1. Be2HgZn2Se5 in R3m: AK13 mean electron mass 0.29 electron masses
2. MgMn2SeTe2 in Immm: HSE (remark: not the ground state) net moment 1.67 μB per atom
3. FeCoIn in P63/mmc: DFT-LDA density of states within about 0.2 eV of the Fermi level 0.882 states/eV per atom, spin polarisation near the Fermi level -38.39 %, largest spin moment on one atom 2.582 μB
4. Ba2Ag2ZnO2Se2 in I4/mmm: SevenNet-0+D3(BJ) (machine-learned potential) energy of formation -1.46 eV per atom
5. K2MnS2 in Ibam, +1.5% uniaxial strain along [100], other dimensions held: GGA-PBEsol net moment 1.00 μB per atom
6. Gd3S2F4 in I4/mmm: HSE volume 16.6 Å³ per atom
7. CoPdNi2Si4 in Pm, +3% biaxial strain in the (001) plane: rev-vdW-DF2 theoretical band gap 0.00 eV
8. Pt7Ni5 in Pmm2, -1% biaxial strain in the (010) plane: r²SCAN net moment 0.55 μB per atom